Computed values

Q: What does a hydrogen-like model (on r2SCAN's band mass) give for a P_S center in monoclinic Cu2In2SeS3 (#5) (remark: a hydrogen-like estimate)?
A: The defect's acceptor level, above the valence-band top is 0.05 eV and the defect's deepest level, from the nearer band edge is 0.05 eV.

Q: What does r2SCAN+rVV10, against HSE06's band edges give for a Mn_Si center in orthorhombic SiSe2 (#72)?
A: The defect's acceptor level, above the valence-band top is 1.08 eV and the defect's deepest level, from the nearer band edge is 1.08 eV.

Q: What does r2SCAN+rVV10, against HSE06's band edges give for an O_i center in trigonal Ge2As2Se5 (#164)?
A: The defect's acceptor level, above the valence-band top is 0.09 eV and the defect's deepest level, from the nearer band edge is 0.09 eV.

Task: estimate the r2SCAN+rVV10, against HSE06's band edges result for vanadium on the tungsten site in hexagonal W3MoSe8 (#187).
Answer: defect's acceptor level, above the valence-band top 0.31 eV, defect's deepest level, from the nearer band edge 0.31 eV, peak of the defect's emission 1.10 eV and defect's classical barrier to capture 30.52 eV

Task: estimate the a hydrogen-like model (on r2SCAN's band mass) result for a Ga_Sn center in monoclinic Be2Sn2AsP3 (#5) (remark: a hydrogen-like estimate).
Answer: defect's acceptor level, above the valence-band top 0.03 eV and defect's deepest level, from the nearer band edge 0.03 eV

Q: What does r2SCAN+rVV10, against HSE06's band edges give for a Cu_Hg center in monoclinic HgZn2Se3 (#9)?
A: The defect's acceptor level, above the valence-band top is 0.72 eV and the defect's deepest level, from the nearer band edge is 0.72 eV.

Task: estimate the r2SCAN, against HSE06's band edges result for a Mg_Al center in rhombohedral ZnAlPS (#160).
Answer: defect's acceptor level, above the valence-band top 0.65 eV and defect's deepest level, from the nearer band edge 0.65 eV

Task: estimate the a hydrogen-like model (on r2SCAN+rVV10's band mass) result for a Cu_As center in trigonal GeAs4Te7 (#164) (remark: a hydrogen-like estimate).
Answer: defect's acceptor level, above the valence-band top 0.00 eV and defect's deepest level, from the nearer band edge 0.00 eV

Task: estimate the r2SCAN, against HSE06's band edges result for a Ca_Y center in triclinic Y4Al4O11 (#1).
Answer: defect's acceptor level, above the valence-band top 0.62 eV and defect's deepest level, from the nearer band edge 0.62 eV

Q: What does r2SCAN, against HSE06's band edges give for a Zn_i center in rhombohedral GaAl3O6 (#148)?
A: The defect's acceptor level, above the valence-band top is 6.26 eV and the defect's deepest level, from the nearer band edge is 1.33 eV.

Q: What does r2SCAN, against HSE06's band edges give for a Li_Zn center in orthorhombic CdZn4Se4S (#44)?
A: The defect's acceptor level, above the valence-band top is 0.19 eV and the defect's deepest level, from the nearer band edge is 0.19 eV.

Q: What does r2SCAN, against HSE06's band edges give for a Sc_Si center in orthorhombic SiO2 (#72)?
A: The defect's acceptor level, above the valence-band top is 2.45 eV and the defect's deepest level, from the nearer band edge is 2.45 eV.